r2SCAN gives RbLuF4 (space group P4/mbm) (remark: without LO-TO splitting) a highest-frequency Γ mode without LO–TO splitting of 581 cm⁻¹.
r2SCAN predicts that BeCN2 (space group I-4m2) has a static dielectric constant of 6.4.
HSE06 gives monoclinic TaHfYO6 (space group P21/c) a calculated smallest valence-to-conduction band separation at the same k-point of 6.09 eV, a calculated SOC-corrected band gap of 6.02 eV, a mass density of 8.03 g/cm3 and an energy above the convex hull of competing phases of 31 meV per atom.
PBE predicts that tetragonal SnZrTh (space group I4/mmm) has a mass density of 8.88 g/cm3, an energy above the convex hull of competing phases of 16 meV per atom, an E_coh per atom of 5.68 eV per atom and an electronic DOS g(E_F) of 1.23 per eV per atom.